First-principles data

crystal & space group & case & theory & remark & result \\
\hline
ordered W₀.₅Mo₄.₅Ge₃ & C2, monoclinic & neutral N interstitial (Nᵢ), 32-site supercell & HSE06 hybrid DFT & - & density of states within about 0.4 eV of the Fermi level 0.532 states/eV per atom \\
NaBH3 & P-1 & (010) surface, 12.7 Å film & HISS & - & electron affinity 0.6 eV \\
Ni₄CoFeS₈ & I-4m2, tetragonal & N replacing S (N_S) (next to 1 Co and 3 Ni), substitution level 1/16 & HISS+SOC & doubtful: the run may have ended in a false, metastable or unconverged electronic or spin state & density of states within about 0.4 eV of the Fermi level 0.319 states/eV per atom \\
InZn₂Mg₅ & Fmmm, orthorhombic & Sn replacing In (Sn_In), substitution level 1/4 & r2SCAN meta-GGA & - & density of states within about 0.4 eV of the Fermi level 0.362 states/eV per atom \\
La₆GeAs₃S₂ & P-1, triclinic & neutral Ge interstitial (Geᵢ), 36-site supercell & r2SCAN meta-GGA & - & largest shift of a host atom 0.494 Å \\
Al₃NiHf₂ & P6₃/mmc, hexagonal & neutral Ni vacancy (V_Ni), 36-atom cell, μ_i = μ_i(pure element) & HSE06 hybrid DFT & doubtful: it includes the strain energy of another functional's geometry & defect formation energy 2.9 eV \\
AlGa₂Ca₅ & Fmmm, orthorhombic & neutral Ca vacancy (V_Ca) (8-fold site), 32-site supercell & r2SCAN meta-GGA & - & density of states within about 0.4 eV of the Fermi level 0.768 states/eV per atom \\
HfZr3NbN5 & I4mm & neutral Hf-on-Zr antisite (site 3 of 3), 50-atom cell, from the pure elements & vdW-DF2 & doubtful: it includes the strain energy of another functional's geometry & defect formation energy -0.4 eV \\
GaGe2Bi & I-42d & - & DFT (PBEsol) & - & calculated band gap 0.0 eV \\
Sc2CuSi3 & Fmmm & - & HSE06 hybrid DFT & - & density of states within about 0.4 eV of the Fermi level 0.259 states/eV per atom \\
D4-ordered AgSbTe₂(110) & - & film thickness 12.0 Å & DFT-LDA & doubtful: it includes the strain energy of another functional's geometry & surface energy 0.5 J/m2 \\
A15 Nb₃Si & Pm-3n, cubic & vanadium replacing Nb, substitution level 1/24 & HISS & doubtful: the cells may differ in a second way, such as a distortion that only some of them made, so their differences needn't come from the stated change & density of states within about 0.4 eV of the Fermi level 0.767 states/eV per atom \\